PBEsol run on Co-substituted polar orthorhombic HfO2 with Co on 3.12% of cation sites and 1.56% of the O sites vacant to compensate it, fully relaxed at zero stress, one Hf31CoO63 special quasirandom structure, uniform switching path that exchanges the polar and spacer layers (remark: not checked against measurements) finished: energy difference between the reversed and initial states at fixed dopant positions = 19.7 meV per formula unit, half the switched polarization along c = 51.4 μC cm⁻²
LDA run on C-doped polar orthorhombic ZrO2 (Pca2₁) with C on 3.12% of cation sites, zero stress, single Zr31CO64 SQS, homogeneous polarization switching via Pbcm, O ions crossing the cation planes (remark: not checked against measurements) finished: energy difference between the reversed and initial states at fixed dopant positions = 0.0 meV per formula unit, half the switched polarization along c = 69.0 μC cm⁻²
PBEsol run on wurtzite AlN with Sc on 37.5% of the cation sites, stress-free, one quasi-random Al30Sc18N48 cell, uniform polarization reversal through the layered hexagonal structure (remark: not checked against measurements) finished: energy difference between the reversed and initial states at fixed dopant positions = -0.4 meV per formula unit
r²SCAN run on Sb-substituted polar orthorhombic ZrO2 with Sb on 12.5% of cation sites and 3.12% of the O sites vacant to compensate it, zero stress, one Zr28Sb4O62 SQS supercell, coherent switching path through the t-phase (remark: not checked against measurements) finished: energy difference between the reversed and initial states at fixed dopant positions = 25.3 meV per formula unit, half the switched polarization along c = 33.6 μC cm⁻²
PBEsol run on polar orthorhombic (Pca21) HfO2 with Sc on 6.25% of the cation sites and Nb on 6.25% of the cation sites, stress-free, one quasi-random Hf28Sc2Nb2O64 cell, uniform polarization reversal with the polar and spacer layers swapping roles (remark: not checked against measurements) finished: energy difference between the reversed and initial states at fixed dopant positions = 1.2 meV per formula unit, half the switched polarization along c = 54.9 μC cm⁻²
r²SCAN run on orthorhombic Pca2₁ HfO2 with Ce on 12.5% of cation sites, the dopants ordered in consecutive neighbouring cation planes perpendicular to the polar phase's a axis, stress-free Hf28Ce4O64 supercell, uniform polarization switching with interchange of the polar and nonpolar layers (remark: not checked against measurements) finished: energy difference between the reversed and initial states at fixed dopant positions = -0.1 meV per formula unit, half the switched polarization along c = 48.7 μC cm⁻²
r²SCAN+rVV10 run on Ce-doped polar orthorhombic HfO2 (Pca2₁) with Ce on 6.25% of cation sites, (111) thin film, in-plane biaxial strain -1%, one Hf30Ce2O64 quasirandom supercell, homogeneous ferroelectric switching along the polar/spacer layer-exchange path (remark: not checked against measurements) finished: energy difference between the reversed and initial states at fixed dopant positions = 0.0 meV per formula unit, half the switched polarization along c = 53.2 μC cm⁻², P_s (⊥ film plane) = 31.4 μC cm⁻²
LDA run on polar orthorhombic (Pca21) Hf0.5Zr0.5O2 with Ti on 6.25% of the cation sites, (001) film at +1% biaxial strain, one quasi-random Hf15Zr15Ti2O64 cell, uniform polarization reversal through the tetragonal structure (remark: not checked against measurements; the tetragonal structure is distorted) finished: energy difference between the reversed and initial states at fixed dopant positions = 2.1 meV per formula unit, half the switched polarization along c = 53.6 μC cm⁻²
r²SCAN+rVV10 run on Ba-substituted polar orthorhombic HfO2 with Ba on 3.12% of cation sites and 1.56% of the O sites vacant to compensate it, fully relaxed at zero stress, one Hf31BaO63 special quasirandom structure, uniform switching path that exchanges the polar and spacer layers (remark: not checked against measurements) finished: energy difference between the reversed and initial states at fixed dopant positions = 29.9 meV per formula unit, half the switched polarization along c = 49.0 μC cm⁻²
LDA run on polar orthorhombic (Pca21) HfO2 with La on 3.12% of the cation sites, Sc on 3.12% of the cation sites and compensating vacancies on 1.56% of the O sites, stress-free, one quasi-random Hf30LaScO63 cell, uniform polarization reversal with the polar and spacer layers swapping roles (remark: not checked against measurements) finished: energy difference between the reversed and initial states at fixed dopant positions = 19.7 meV per formula unit, half the switched polarization along c = 51.7 μC cm⁻²
LDA run on Ti-doped polar orthorhombic ZrO2 (Pca2₁) with Ti on 6.25% of cation sites, (001) epitaxial film, biaxial strain of -2%, alloy modelled by one Zr30Ti2O64 SQS, spatially uniform switching by oxygen transit through the metal planes, via Pbcm (remark: not checked against measurements) finished: energy difference between the reversed and initial states at fixed dopant positions = 0.2 meV per formula unit, half the switched polarization along c = 65.3 μC cm⁻²
r²SCAN+rVV10 run on polar Pca2₁ phase of ZrO2 with 3.12 cat.% Al and F on 1.56% of anion sites, fully relaxed at zero stress, one Zr31AlO63F special quasirandom structure, uniform switching path that exchanges the polar and spacer layers (remark: not checked against measurements) finished: energy difference between the reversed and initial states at fixed dopant positions = 15.0 meV per formula unit, half the switched polarization along c = 49.1 μC cm⁻²
LDA run on Ti-doped polar orthorhombic Hf0.5Zr0.5O2 (Pca2₁) with Ti on 12.5% of cation sites, fully relaxed at zero stress, one Hf14Zr14Ti4O64 special quasirandom structure, uniform switching path that exchanges the polar and spacer layers (remark: not checked against measurements) finished: energy difference between the reversed and initial states at fixed dopant positions = 0.6 meV per formula unit, half the switched polarization along c = 57.9 μC cm⁻²
r²SCAN run on polar orthorhombic (Pca21) HfO2 with Y on 12.5% of the cation sites and Nb on 12.5% of the cation sites, fully relaxed at zero stress, one Hf24Y4Nb4O64 special quasirandom structure, uniform switching path that exchanges the polar and spacer layers (remark: not checked against measurements) finished: energy difference between the reversed and initial states at fixed dopant positions = -6.3 meV per formula unit, half the switched polarization along c = 50.1 μC cm⁻²
PBEsol run on Ge-doped polar orthorhombic Hf0.25Zr0.75O2 (Pca2₁) with Ge on 6.25% of cation sites, fully relaxed at zero stress, one Zr23Hf7Ge2O64 special quasirandom structure, uniform switching path that exchanges the polar and spacer layers (remark: not checked against measurements) finished: energy difference between the reversed and initial states at fixed dopant positions = 0.3 meV per formula unit, half the switched polarization along c = 45.0 μC cm⁻²
PBEsol run on B-substituted polar orthorhombic ZrO2 with B on 6.25% of cation sites and 1.56% of the O sites vacant to compensate it, zero stress, single Zr30B2O63 SQS, homogeneous polarization switching via Pbcm, O ions crossing the cation planes (remark: not checked against measurements) finished: energy difference between the reversed and initial states at fixed dopant positions = 13.9 meV per formula unit, half the switched polarization along c = 62.5 μC cm⁻²
LDA run on Nd-substituted polar orthorhombic HfO2 with Nd on 6.25% of cation sites and 1.56% of the O sites vacant to compensate it, fully relaxed at zero stress, one Hf30Nd2O63 special quasirandom structure, uniform switching path that exchanges the polar and spacer layers (remark: not checked against measurements) finished: energy difference between the reversed and initial states at fixed dopant positions = 24.6 meV per formula unit, half the switched polarization along c = 50.6 μC cm⁻²
PBEsol run on ferroelectric orthorhombic (Pca2_1) Hf0.25Zr0.75O2 with 6.25% uncompensated oxygen vacancies (per O site), fully relaxed at zero stress, one Zr24Hf8O60 special quasirandom structure, uniform switching path that exchanges the polar and spacer layers (remark: not checked against measurements; an electronic state is unsure) finished: energy difference between the reversed and initial states at fixed dopant positions = 16.2 meV per formula unit
LDA run on polar orthorhombic (Pca21) HfO2 with Dy on 6.25% of the cation sites and compensating vacancies on 1.56% of the O sites, stress-free, one quasi-random Hf30Dy2O63 cell, uniform polarization reversal with the polar and spacer layers swapping roles (remark: not checked against measurements) finished: energy difference between the reversed and initial states at fixed dopant positions = 18.2 meV per formula unit, half the switched polarization along c = 51.5 μC cm⁻²
r²SCAN run on Pca2₁ HfO2 with 6.25% Al on cation sites and compensating vacancies on 1.56% of O sites, dopants filling adjacent cation planes perpendicular to the b axis in turn, stress-free Hf30Al2O63 supercell, uniform polarization switching with interchange of the polar and nonpolar layers (remark: not checked against measurements) finished: energy difference between the reversed and initial states at fixed dopant positions = 8.1 meV per formula unit, half the switched polarization along c = 41.8 μC cm⁻²
r²SCAN run on Ce-doped polar orthorhombic ZrO2 (Pca2₁) with Ce on 6.25% of cation sites, (111) layer under equibiaxial strain of +3%, one Zr30Ce2O64 special quasi-random cell, domain-wall-free polarization reversal through the tetragonal phase (remark: not checked against measurements; the tetragonal structure is distorted) finished: energy difference between the reversed and initial states at fixed dopant positions = -5.6 meV per formula unit, half the switched polarization along c = 34.9 μC cm⁻²
r²SCAN run on Si-doped polar orthorhombic HfO2 (Pca2₁) with Si on 6.25% of cation sites, (111) thin film, in-plane biaxial strain -2%, one Hf30Si2O64 quasirandom supercell, homogeneous ferroelectric switching along the polar/spacer layer-exchange path (remark: not checked against measurements) finished: energy difference between the reversed and initial states at fixed dopant positions = 0.0 meV per formula unit, half the switched polarization along c = 40.7 μC cm⁻²
r²SCAN+rVV10 run on polar orthorhombic (Pca21) ZrO2 with Sc on 12.5% of the cation sites and compensating vacancies on 3.12% of the O sites, stress-free, one quasi-random Zr28Sc4O62 cell, uniform polarization reversal through the tetragonal structure (remark: not checked against measurements; the polar phase is strongly distorted) finished: energy difference between the reversed and initial states at fixed dopant positions = 6.1 meV per formula unit, half the switched polarization along c = 39.4 μC cm⁻²
PBEsol run on Al,Ce-codoped polar orthorhombic (Pca2_1) HfO2 with Al on 6.25% and Ce on 3.12% of the cation sites and compensating vacancies on 1.56% of the O sites, fully relaxed at zero stress, one Hf29Al2CeO63 special quasirandom structure, uniform switching path that exchanges the polar and spacer layers (remark: not checked against measurements) finished: energy difference between the reversed and initial states at fixed dopant positions = 16.7 meV per formula unit, half the switched polarization along c = 46.8 μC cm⁻²
LDA run on orthorhombic Pca2_1 Hf0.5Zr0.5O2 doped with Ge on 3.12% of the cation sites, with uncompensated vacancies on 3.12% of the O sites, fully relaxed at zero stress, one Zr16Hf15GeO62 special quasirandom structure, uniform switching path that exchanges the polar and spacer layers (remark: not checked against measurements) finished: energy difference between the reversed and initial states at fixed dopant positions = -0.5 meV per formula unit, half the switched polarization along c = 53.0 μC cm⁻²
r²SCAN run on polar orthorhombic (Pca21) Hf0.5Zr0.5O2 with La on 6.25% of the cation sites and compensating vacancies on 1.56% of the O sites, (001) film at 0% biaxial strain, one quasi-random Hf15Zr15La2O63 cell, uniform polarization reversal with the polar and spacer layers swapping roles (remark: not checked against measurements) finished: energy difference between the reversed and initial states at fixed dopant positions = 27.1 meV per formula unit, half the switched polarization along c = 43.3 μC cm⁻²
PBEsol run on HfO2:Zr in the polar orthorhombic phase at 25% cation substitution, the dopants filling adjacent (010) cation planes in turn, stress-free Hf24Zr8O64 supercell, uniform polarization switching with interchange of the polar and nonpolar layers (remark: not checked against measurements) finished: energy difference between the reversed and initial states at fixed dopant positions = 0.0 meV per formula unit, half the switched polarization along c = 54.5 μC cm⁻²
PBEsol run on polar orthorhombic (Pca21) ZrO2 with Al on 3.12% of the cation sites and Ta on 3.12% of the cation sites, fully relaxed at zero stress, one Zr30AlTaO64 special quasirandom structure, uniform switching path that exchanges the polar and spacer layers (remark: not checked against measurements) finished: energy difference between the reversed and initial states at fixed dopant positions = -1.9 meV per formula unit, half the switched polarization along c = 51.6 μC cm⁻²
r²SCAN run on polar orthorhombic (Pca21) HfO2 with Gd on 3.12% of the cation sites and Ta on 3.12% of the cation sites, fully relaxed at zero stress, one Hf30GdTaO64 special quasirandom structure, uniform switching path that exchanges the polar and spacer layers (remark: not checked against measurements) finished: energy difference between the reversed and initial states at fixed dopant positions = 0.4 meV per formula unit, half the switched polarization along c = 51.7 μC cm⁻²
r²SCAN run on Te-doped polar orthorhombic Hf0.5Zr0.5O2 (Pca2₁) with Te on 3.12% of cation sites, fully relaxed at zero stress, one Zr16Hf15TeO64 special quasirandom structure, uniform switching path that exchanges the polar and spacer layers (remark: not checked against measurements) finished: energy difference between the reversed and initial states at fixed dopant positions = 0.3 meV per formula unit, half the switched polarization along c = 49.9 μC cm⁻²
PBEsol run on polar Pca2₁ phase of Hf0.5Zr0.5O2 with 12.5 cat.% Nb and N on 6.25% of anion sites, fully relaxed at zero stress, one Hf14Zr14Nb4O60N4 special quasirandom structure, uniform switching path that exchanges the polar and spacer layers (remark: not checked against measurements) finished: energy difference between the reversed and initial states at fixed dopant positions = 33.2 meV per formula unit, half the switched polarization along c = 57.4 μC cm⁻²
r²SCAN+rVV10 run on polar orthorhombic (Pca21) HfO2 with Mg on 3.12% of the cation sites and compensating vacancies on 1.56% of the O sites, (111) film at +1% biaxial strain, one quasi-random Hf31MgO63 cell, uniform polarization reversal with the polar and spacer layers swapping roles (remark: not checked against measurements) finished: energy difference between the reversed and initial states at fixed dopant positions = 14.5 meV per formula unit, half the switched polarization along c = 48.7 μC cm⁻², P_s (⊥ film plane) = 28.1 μC cm⁻²